Calculated properties

| crystal | space group | system | functional | remark | result |
|---|---|---|---|---|---|
| ordered Na0.5Li0.5RuO3 | C2, No. 5 | - | RPA@r2SCAN | doubtful: the cell and its end members may not have kept one structure | formation energy referenced to the C2/m phases of LiRuO3 and NaRuO3 22.43 meV atom⁻¹ |
| MgZn3Cd6S2Te8 | P1 | - | r2SCAN meta-GGA | - | average distance from Zn to the nearest atom 2.356 Å |
| calcium palladium silicide (Ca2Pd2Si) | Fdd2, No. 43 | neutral Si-on-Pd antisite (Si_Pd), supercell size: 30 atoms, reference: pure elements | MS1 | doubtful: it includes the strain energy of another functional's geometry | ΔE_f 1.4 eV |
| iron aluminum germanide (FeAl6Ge2) | P31m, No. 157 | Ge-site As (As_Ge), substitution level 1/12 | r2SCAN+SOC | doubtful: the cells may differ in a second way, such as a distortion that only some of them made, so their differences needn't come from the stated change | density of electronic states g(E) within roughly 0.4 eV on either side of the Fermi level 0.262 states/eV per atom |
| pilsenite (Bi4Te3) | - | Bi-site Pt (Pt_Bi) (6-fold site), substitution level 1/16 | AM05 | - | ΔE_sub 0.8 eV |
| intermetallic Pt2Ga2Al(0001) | P-3m1, No. 164 | 10.3 Å slab | r2SCAN meta-GGA | - | electron work function 4.4 eV |
| intermetallic BaSr3CaZn | I4/mmm, No. 139 | - | r2SCAN meta-GGA | - | K_0 15 GPa |
| GaAl5As5Sb | Pm, No. 6 | neutral missing As atom (V_As) (site 4 of 5), supercell size: 48 atoms | HSE06 hybrid DFT | - | computed largest energy gap near the Fermi level 0.453 eV; computed highest occupied to lowest unoccupied eigenvalue gap 0.453 eV; net spin magnetisation per cell 1 μB; largest single-site spin moment (m_max) 0.082 μB |
| ZrSHBr | R3m | - | vdW-DF3-opt1 | - | conduction-band effective mass 0.86 mₑ |
| rock-salt HfN | Fm-3m | Zr substituting for Hf, 1 in 27 | HISS | - | density of electronic states g(E) within roughly 0.4 eV on either side of the Fermi level 0.237 states/eV per atom |
| Au2AgIn2Sn | P-4m2 | neutral In-on-Ag antisite, 24-atom cell, from the pure elements | r2SCAN meta-GGA | doubtful | ΔE_f -0.9 eV |
| ordered Ga0.2Al0.8As0.8Sb0.2(100) | I-4m2, No. 119 | 8.2 Å slab | r2SCAN meta-GGA | - | VBM depth below vacuum 5.2 eV |
| niobium germanide (NbGe2) | P6422, No. 181 | (0001) surface plane, 9.0 Å slab | HSE06 hybrid DFT | - | electron work function 4.3 eV |
| intermetallic Au3Sn4 | - | (100)-oriented film, ≈8-Å-thick layer, indices in the ordered crystal's lattice basis | MVS | - | electron work function 4.4 eV |
| barium lead fluoride (Ba2PbF6) | Immm, No. 71 | - | DFT (PBEsol) | - | computed E_g 4.8 eV |
| Sr2TeH2 | I4/mmm, No. 139 | - | DFT (PBEsol) | - | E_form -1.1 eV/atom |
| RhAsTe | P21/c, No. 14 | - | DFT (PBEsol) | - | K_0 130 GPa |
| magnesium titanium hydride (Mg7TiH16) | Fm-3m, No. 225 | neutral Mg self-interstitial (Mg_i), supercell size: 24 atoms, reference: pure elements | DFT (PBEsol) | - | ΔE_f 2.7 eV |
| intermetallic Mg14CuBi | P-6m2, No. 187 | - | DFT (PBEsol) | - | density of electronic states g(E) within roughly 0.4 eV on either side of the Fermi level 0.400 states/eV per atom |
| MgTaNi2 | P4/mmm | Zr substituting for Ta, 1 in 8 | HSE12 | - | density of electronic states g(E) within roughly 0.4 eV on either side of the Fermi level 0.311 states/eV per atom |
| rubidium vanadium nitride (RbVN2) | Fd-3m, No. 227 | N-site As (As_N), substitution level 1/16 | AM05 | - | computed largest energy gap near the Fermi level 0.234 eV; computed highest occupied to lowest unoccupied eigenvalue gap 0.234 eV |
| calcium mercury oxide (CaHgO2) | C2/m, No. 12 | - | DFT-LDA | - | volume 16 Å³ per atom |
| PbCdI4 | C2/m | sheet, 2 layers | HSE06+D3 | - | VBM depth below vacuum 6.7 eV |
| Ni2Ge3O8(110) | C2/m, No. 12 | 14.6 Å slab | DFT (PBEsol) | - | VBM depth below vacuum 6.0 eV |